Calculated properties

ordered Ga$_{0.25}$Al$_{0.75}$P$_{0.5}$As$_{0.5}$ (space group P3m1), (11$\bar{2}$0) facet, 9.8 Å film by HSE06 hybrid DFT -> surface formation energy 0.76 J/m²
La2Au (space group Pnma) by r2SCAN+SOC (remark: doubtful: it includes the strain energy of another functional's geometry) -> E$_{f}$ -0.66 eV/atom
K$_{2}$SiAs$_{2}$ (space group Ibam) by evGW0@r2SCAN -> computed largest energy gap near the Fermi level 1.952 eV, computed energy of the lowest unoccupied state relative to the highest occupied state 1.952 eV
ScAg$_{3}$As$_{2}$O$_{7}$N (space group P1), middle pair by optPBE-vdW (remark: doubtful: it includes the strain energy of another functional's geometry) -> pair binding energy (negative = bound) -0.586 eV